First-principles data

ZrO2 with a crystalline Ir overlayer, with 7 O/nm² at the interface was studied in DFT-r2SCAN (remark: a learned potential made the glass), where its Φm,vac (separated metal slab) equals 6.824 eV and its rigid work of separation equals 2.184 J/m².

Within DFT-r2SCAN, HfO2 with a crystalline W3HfN4 overlayer, with 2 O/nm² at the interface (remark: a learned potential made the glass) is found to have a Φm,vac (separated metal slab) of 5.229 eV and a rigid work of separation of 4.561 J/m².